Simulation summary

## Cu2ZnSnSe4 (copper zinc tin selenide) (I-42m, #121), uniaxial strain ε = -0.8% along [100]
PET-MAD-S 1.6+D3(BJ) (machine-learned potential) results
strain energy: 0.156 meV per atom
longitudinal stress in uniaxial tension (+) or compression (−): -0.289 GPa

## TiMoSi2 (titanium molybdenum silicide) (Pmm2, #25)
MACE-MPA-0 (machine-learned potential) results
remark: doubtful: it relaxed to a cell whose proportions differ from the given one's by over 8%
Hill-averaged shear modulus GH: 60.92 GPa
VRH-averaged elastic modulus E: 163.8 GPa
Poisson's ratio (Hill): 0.344
aggregate compressional wave velocity VP: 6.643 km/s
transverse sound velocity vt of the polycrystalline aggregate: 3.238 km/s
Debye temperature (elastic): 446.3 K

## Hf3N4 (hafnium nitride) (I-43d, #220)
DFT-PBE results
mass per unit volume: 9.015 g/cc
mean NN distance: 2.059 Å
unit cell dimension a: 7.582 Å
average nearest-neighbor distance at the 4-coordinate Hf site: 2.059 Å
experiment: Hf3N4 (cubic (c-Hf3N4), I-43d): density 13.06 g/cm³

## SiO2 (Pna21, #33), uniaxial strain ε = +3% along [001]
PW91 results
mh* (harmonic average over directions): 2.268 mₑ

## ordered Sb2Se1.5Te1.5 (Pmn21, #31), +1% biaxial (010) strain at constant perpendicular cell length
DFT (LDA) results
remark: doubtful
electron effective mass: 0.17 mₑ

## K2RuMoO6 (potassium ruthenium molybdenum oxide) (P4/mmm, #123)
PET-OMat-S (machine-learned potential) results
Hill-averaged shear modulus GH: 100.2 GPa
VRH-averaged elastic modulus E: 248.2 GPa
elastic constant C11: 313.9 GPa
elastic constant C12: 97.72 GPa
elastic constant C13: 69.15 GPa
elastic constant C33: 326.6 GPa

## YScGaN3 (yttrium scandium gallium nitride) (I4mm, #107), lattice parameters set to YScAlN3 values
DFT-PBEsol results
theoretical Eg (direct): 0.534 eV

## LaScS3 (lanthanum scandium sulfide) (P3m1, #156)
DFT-PBEsol results
E_f: -1.96 eV per atom

## Cd3S2Se (P3m1, #156)
DFT-PBEsol results
volume: 25.9 Å3/atom

## Ti2MoWCN (Imm2, #44), (001)-plane biaxial strain: +1.5%
rSCAN results
density of electronic states g(E) within roughly 0.2 eV on either side of the Fermi level: 0.791 states/eV per atom
strain energy: 8.091 meV per atom
⟨σ∥⟩ (tension positive): 6.274 GPa

## D022 NbPd3, (100)-plane biaxial strain: -0.8%
DFT (r2SCAN) results
density of electronic states g(E) within roughly 0.2 eV on either side of the Fermi level: 0.449 states/eV per atom
⟨vF⟩: 4.767 10⁵ m/s
strain energy: 1.571 meV per atom
⟨σ∥⟩ (tension positive): -2.013 GPa

## tetragonal BaTiO3 (P4mm, #99)
revPBE results
remark: doubtful
mh* (harmonic average over directions): 1.180 mₑ

## VNbS4 (vanadium niobium sulfide), nanosheet
PW91 results
density of electronic states g(E) within roughly 0.2 eV on either side of the Fermi level: 0.486 states/eV per atom
spin polarization P close to the Fermi level: -29.14 %
highest spin moment of any atom: 0.961 Bohr magnetons

## LaGdCuO4 (I4mm), +1.5% biaxial strain in the (001) plane
DFT-PBE results
volume: 14.1 Å3/atom

## SnGe3Si2N8 (Pm), +1% biaxial strain in the (001) plane
SCAN results
theoretical Eg (direct): 2.875 eV

## Mn2Ta2O7 (manganese tantalum oxide) (Fd-3m, #227), collinear AFM, moments changing sign from one (001) plane to the next
DFT-PBE results
net spin moment: 0.00 μB/atom

## fcc LaH3, uniaxial strain ε = -0.5% along [110]
revPBE results
remark: doubtful
density of electronic states g(E) within roughly 0.2 eV on either side of the Fermi level: 0.020 states/eV per atom

## WO3 (Pm-3m), +1.6% uniaxial strain along [001]
DFT (LDA) results
strain energy: 6.454 meV per atom
longitudinal stress in uniaxial tension (+) or compression (−): 10.08 GPa

## ordered CuAl0.5Ga0.5O2 (Imm2, #44), (001)-plane biaxial strain: +0.5%
DFT-PBEsol results
strain energy: 0.612 meV per atom
⟨σ∥⟩ (tension positive): 2.145 GPa

## Al4PAs3 (R3m), on the lattice of Ga4PAs3
DFT-PBE results
wavenumber of the lowest-lying optical phonon at the Brillouin zone centre (negative if imaginary): 61.20 cm⁻¹

## ordered Sr0.5Ca0.5HfO3 (I-42m, #121)
mBJ results
theoretical energy band gap: 5.85 eV

## CuFeMn2O6 (copper iron manganese oxide) (R3, #146)
DFT-PBE results
net spin moment: 0.10 μB/atom

## RbFeTe2 (rubidium iron telluride) (C2/c, #15)
DFT-PBE results
unit cell dimension a: 8.045 Å
unit cell dimension b: 13.01 Å
c-axis lattice parameter: 5.981 Å
mass per unit volume: 4.539 g/cc
mean NN distance: 2.847 Å
conventional unit-cell parameter β: 112.0 °

## Sc3InAl2N6 (scandium indium aluminum nitride) (P4mm, #99), (001)-plane biaxial strain: +1.6%
PET-MAD-S 1.6 (machine-learned potential) results
volume: 10.9 Å3/atom